Calculated properties

- monoclinic cesium copper titanium selenide (CsCu3TiSe4) (P2_1/m): r2SCAN meta-GGA K_0 24 GPa
- schafarzikite-type ZnSb2O4: r2SCAN meta-GGA modulus of rigidity 18 GPa, elastic modulus 49 GPa
- A15 Nb3Al (Pm-3n): r2SCAN meta-GGA modulus of rigidity 32 GPa, elastic modulus 90 GPa
- tetragonal Lu2BC2 (1 1 0) (I4/mmm): r2SCAN meta-GGA vacuum work function 2.8 eV